Crystal  Case  Method  Remark  Lower bound on log10(r_uptake on Mo(110) / r_uptake on AlN) at 550 °C  Upper bound on log10 of the uptake-rate ratio, Mo(110) to AlN, at 550 °C
clean Mo(110) vs. AlN(0001) with 75% of the top-layer Al atoms capped by NH₂ and the other 25% by NH₃  initial uptake of MoCl5 after the inhibitor pyridine (100 Pa; a layer with a one-molecule gap in each cell wherever it stays), precursor gas at 10 Pa  transition-state theory on optB88-vdW//r2SCAN+rVV10 (no better than guessing on published processes)  r2SCAN+rVV10 missed its lab check on sticking probabilities; first steps on ideal surfaces, not a film's selectivity; the limits are for a further step that takes 1 s or no time; this approach missed its lab check on selectivity; uptake on AlN may be too low; uptake on Mo(110) may be too high  1.0  3.6